DFT results

compound, space group, theory, ΔH_f [eV per atom]
rubidium magnesium arsenide RbMgAs, "P4/nmm, no. 129", DFT (PBEsol), -0.66
AuGaGeSe4, I-4, DFT (LDA), -0.28
tin cadmium sulfide SnCd3S4, "Pm, no. 6", DFT (PBEsol), -0.49
hafnium copper silver germanide Hf4CuAg3Ge8, "I-42m, no. 121", PET-OMat-S (machine-learned potential), -0.29